Simulation summary

Compound  Symmetry  System  Functional  Result
rhombohedral hafnium titanium nitride (Hf3Ti2N5)  #166  -  GGA-PBEsol  density of states within about 0.2 eV of the Fermi level 0.379 states/eV per atom
hexagonal WC  #187  -  GGA-PBEsol  density of states within about 0.2 eV of the Fermi level 0.149 states/eV per atom
Co3NiC2  Pm  -2.4% biaxial strain in the (001) plane  GGA-PBEsol  density of states within about 0.2 eV of the Fermi level 0.626 states/eV per atom; mean in-plane stress, positive in tension -8.424 GPa
tetragonal CaHfAg2Sn4 intermetallic  #123  -1% axial strain in the [110] direction  GGA-PBEsol  density of states within about 0.2 eV of the Fermi level 0.419 states/eV per atom; energy relative to the unstrained cell 0.757 meV/atom; uniaxial stress, positive in tension -1.005 GPa
rhombohedral Co2Ni2Cu intermetallic  #160  +1.5% equibiaxial strain in (0001), other strain components zero  DFT-LDA  density of states within about 0.2 eV of the Fermi level 1.079 states/eV per atom; spin polarisation near the Fermi level -69.08 %; largest spin moment on one atom 1.647 μB; energy relative to the unstrained cell 7.031 meV/atom
trigonal CoPt3Cu2 intermetallic  #156  (11-20) biaxial strain, ε = -1.5%  revPBE  density of states within about 0.2 eV of the Fermi level 0.717 states/eV per atom; spin polarisation near the Fermi level -41.29 %; largest spin moment on one atom 1.851 μB
NbO2  I41/amd  -  AM05  density of states within about 0.2 eV of the Fermi level 0.246 states/eV per atom
tetragonal Hf3BC2  #139  under 4 GPa  rev-vdW-DF2  density of states within about 0.2 eV of the Fermi level 0.268 states/eV per atom